First-principles data

Compound  Symmetry  Functional  Lowest optical phonon at the zone centre (negative if imaginary) [cm⁻¹]
Zn2Cd2SeTe3  C2  DFT (PBEsol)  42.21
MnIrAl2  P4/mmm  DFT (PBEsol)  117.8